First-principles data

| Compound | Symmetry | Method | E(VB) − E(VB−1) in the spin channel of the valence-band maximum [eV] |
|---|---|---|---|
| monoclinic K₂ScCrO₄ | No. 10 | r²SCAN+U | 0.31 |
| Ga-1212 (Sr₂YCu₂GaO₇) | - | r²SCAN | 0.00 |